Within MACE-MPA-0 (machine-learned potential), MgLa3Y2 [P4/mmm, no. 123] is found to have an elastic constant C44 of 30.33 GPa, a Poisson's ratio (Hill average) of 0.276, a longitudinal speed of sound in a polycrystal of 3.278 km/s, a transverse speed of sound in a polycrystal of 1.824 km/s and an elastic Debye temperature of 186.9 K.
CsKH2Br4 [I422, no. 97] (at the lattice parameters of CsKH2Cl4) was studied in HSE, where its calculated band gap equals 5.73 eV.
PNO [Cc, no. 9] (biaxial ε∥ = +3%, (001) plane) was studied in DSH, where its calculated smallest direct gap equals 8.865 eV.
Cu2In [Cmcm, no. 63] was studied in optB88-vdW, where its density of states within about 0.2 eV of the Fermi level equals 0.279 states/eV per atom.
Within r2SCAN+D3(BJ), InAlSe2Te [Cm, no. 8] ((001) biaxial strain, ε∥ = +1.6%, ε⊥ = 0) is found to have a mean distance to the nearest neighbour of 2.617 Å, a shortest distance from Te to its first shell of neighbours of 2.817 Å and a longest distance from Te to its first shell of neighbours of 2.862 Å.
Within HISS, FrRbAg2Te2 [P-3m1] (+1.12% shear strain between [11-20] and [1-100]) is found to have a calculated smallest direct gap of 1.506 eV, an energy relative to the unstrained cell of 0.261 meV/atom and a shear stress of 0.203 GPa.
Within rVV10, Pb2CdSnSe4 [P2/m, no. 10] is found to have a volume of 28.4 Å³/atom.
Li3SbSe3S [Cm, no. 8] was studied in GGA-PBEsol, where its transverse speed of sound in a polycrystal equals 1.641 km/s and its elastic Debye temperature equals 190.8 K.
Within r²SCAN, TiV2Ga3 [Cmmm] is found to have a lowest optical phonon at the zone centre (negative if imaginary) of 174.2 cm⁻¹.
Rb2SeCl4I2 [I4/mmm, no. 139] was studied in r²SCAN (remark: doubtful: two programs disagree under PBEsol), where its lattice constant c equals 10.25 Å.
Cu2Ga2STe3 [C2, no. 5] (biaxial ε∥ = +2%, (001) plane) was studied in N12, where its energy relative to the unstrained cell equals 5.187 meV/atom and its mean in-plane stress, positive in tension equals 1.799 GPa.
Cs4Cu3Ag [Pmm2, no. 25] (biaxial ε∥ = +1%, (001) plane) was studied in PET-OMat-S (machine-learned potential), where its lowest optical phonon at the zone centre (negative if imaginary) equals 19.38 cm⁻¹.
Na5H3F2 [C2/m, no. 12] was studied in GGA-PBEsol, where its electron effective mass equals 0.69 m_e.
Within LDA, SrNi3 [R-3m, no. 166] is found to have a density of states within about 0.2 eV of the Fermi level of 0.976 states/eV per atom and a mean Fermi velocity of 2.745 10⁵ m/s.
Within r²SCAN, ZrZnBi [I4/mmm, no. 139] is found to have a lowest optical phonon at the zone centre (negative if imaginary) of 61.63 cm⁻¹.
Within r2SCAN+SOC, SrPt2ZnMg [I-4m2, no. 119] is found to have a density of states within about 0.2 eV of the Fermi level of 0.354 states/eV per atom.
CaCdAl4 [F-43m, no. 216] was studied in WC, where its density of states within about 0.2 eV of the Fermi level equals 0.496 states/eV per atom.
B3AlAsSb3 [P3m1, no. 156] was studied in GGA-PBEsol, where its density of states within about 0.2 eV of the Fermi level equals 0.212 states/eV per atom.
Within SG4, Hf4RhCd [P4/mmm, no. 123] is found to have a density of states within about 0.2 eV of the Fermi level of 0.673 states/eV per atom.
Within PET-OMAD-S (machine-learned potential), ZrPdAg [I4mm, no. 107] is found to have a bulk modulus of 137 GPa.
ordered HgS0.8Se0.2 [I-4, no. 82] was studied in GGA-PBEsol, where its volume equals 26.0 Å³/atom.
Within HSE, HfAuAl [P-6m2] is found to have a formation energy of -0.60 eV/atom.
LuWN3 [Ama2, no. 40] was studied in r²SCAN (remark: without LO-TO splitting), where its highest zone-center phonon equals 949 cm-1.
dititanium carbide [Fd-3m, no. 227] was studied in optB88-vdW, where its calculated band gap equals 0.00 eV.